First-principles data

Calculations on the gas-phase dissociative ionization e⁻ + SiCl3(NHMe) → SiCl2(NHMe) + Cl⁺ + 2 e⁻ with B2GP-PLYP-D3(BJ)//ωB97X-D3(BJ) (remark: not checked against measurements) yield a thermodynamic energy threshold E_thr at 0 K of 17.57 eV.